| Compound | Space group | Theory | Result |
|---|---|---|---|
| C16H14Cl2N2O2 | #14 | r2SCAN+rVV10 | field gradient Vzz (O) -15.1 ×10²¹ V/m²; field gradient's asymmetry (O) 0.26; quadrupole coupling size (O) 9.32 MHz; highest NQR line (O) 2.76 MHz; field gradient Vzz (N) -7.55 ×10²¹ V/m²; field gradient's asymmetry (N) 0.38 |
| SrGa3Al | #107 | r²SCAN | field gradient Vzz (Sr) 1.59 ×10²¹ V/m²; field gradient's asymmetry (Sr) 0.00; quadrupole coupling size (Sr) 11.8 MHz; highest NQR line (Sr) 1.96 MHz; field gradient Vzz (Al) -0.83 ×10²¹ V/m²; field gradient's asymmetry (Al) 0.00 |
| BaCu2Ge2 | #129 | r²SCAN | field gradient Vzz (Ba) 2.06 ×10²¹ V/m²; field gradient's asymmetry (Ba) 0.00; quadrupole coupling size (Ba) 11.7 MHz; highest NQR line (Ba) 5.86 MHz |
| YGa2BO6 | C2/c | r²SCAN | field gradient Vzz (B) -0.34 ×10²¹ V/m²; field gradient's asymmetry (B) 0.20; quadrupole coupling size (B) 0.334 MHz; highest NQR line (B) 0.168 MHz |